Computed values

[r2SCAN+rVV10] polar orthorhombic HfO2 (space group 29) with cation-site Mg at 3.12% and compensating O vacancies on 1.56% of the O sublattice, stress-free, one quasi-random Hf31MgO63 cell (remark: not checked against measurements): tr(ε∞)/3 = 4.66
[transition-state theory on rev-vdW-DF2//r2SCAN+rVV10] clean GaAs(001) β2(2×4), reaction Zn(CH3)2(g) → ZnCH3* + CH3* (dissociative adsorption) at the two atoms of one dimer (bare As and bare As), the dimer is a top one, 2.55 nm² cell (remark: r2SCAN+rVV10 missed its lab check on barriers; a lower path may exist): log10 r (r in s⁻¹ per free site), from the gas phase at 1 Torr and 400 °C = -6.9, log10 r (r in s⁻¹ per free site), from the gas phase at 1 Torr and 550 °C = -5.2, log10 r (r in s⁻¹ per free site), from the gas phase at 1 Torr and 700 °C = -4.0, log10 of the rate constant in s⁻¹ from the adsorbed state at 400 °C = 1.2, log10 of the rate constant in s⁻¹ from the adsorbed state at 550 °C = 3.2, log10 of the rate constant in s⁻¹ from the adsorbed state at 700 °C = 4.6
[HSE06 on r2SCAN geometries] amorphous InGaZnO4, O atom (bonded to 1 In, 1 Ga and 2 Zn; 3.70 Å from the defect) at interstitial H (charge -1; as H on metal; nearest metals Zn at 1.7 Å, In at 1.9 Å, Zn at 2.4 Å, In at 3.1 Å and Ga at 3.5 Å) (remark: such values missed their lab check; a learned potential made the glass; usually not the lowest form at this charge): C_Q(¹⁷O) = -1.37 MHz
[harmonic transition-state theory on optB88-vdW//rev-vdW-DF2] dissociation of adsorbed SiHOH into adsorbed SiOH and H on Mo(110) (remark: the same calculation in rev-vdW-DF2 missed its lab check on barriers): log10(kf/s⁻¹) at 200 °C = 12.8, log10(kf/s⁻¹) at 300 °C = 12.8, log10(kf/s⁻¹) at 400 °C = 12.8, log10 of the reverse rate coefficient in s⁻¹ per surface site at 300 °C, for unit coverages of the reacting species = 9.3
[r2SCAN+rVV10] shorted capacitor of monoclinic (P21/c) Hf0.5Zr0.5O2 (001) between Si-ended CoSi2(001) electrodes, 8 cation planes thick, ordered alloy, clamped to the polar phase's lattice, twofold axis a along the polar phase's long axis, fluorite-type CoSi2 strained to fit the film, abrupt single-domain model, planes counted from an interface, mean of both sides (remark: not checked against measurements; the electrode is strained by up to 5.1%): layer-resolved density of states at EF for cation layer 1 = 0.0655 per eV per cation, layer-resolved density of states at EF for cation layer 2 = 0.00365 per eV per cation, layer-resolved density of states at EF for cation layer 3 = 0.000335 per eV per cation, layer-resolved density of states at EF for cation layer 4 = 1.65e-05 per eV per cation
[r2SCAN-D4//ωB97X-D3(BJ)] gaseous CH2(SiCl3)2, name: bis(trichlorosilyl)methane: IE_ad = 10.29 eV
[rev-vdW-DF2] the reaction CH2CHCCH2* + O* → CH2CHCCH* + OH* on Ir(211) (remark: a much lower path may exist): transition-state C–H bond length for the bond being broken = 1.30 Å, H···O distance in the TS geometry (bond making) = 1.30 Å, modulus of the imaginary harmonic frequency of the transition structure on a rigid slab = 1157 cm⁻¹, q_Bader(ads) at the TS = -0.91 e, ZPE difference between transition state and initial state = -0.18 eV
[r2SCAN+rVV10//rev-vdW-DF2] CH3CH(CH3)CH2CH(CH3)CH3 on Ru(10-11) (remark: the same calculation in rev-vdW-DF2 missed its lab check): energy of adsorption (negative = exothermic) = -1.06 eV, formation energy relative to CH4(g) and H2(g) = 3.19 eV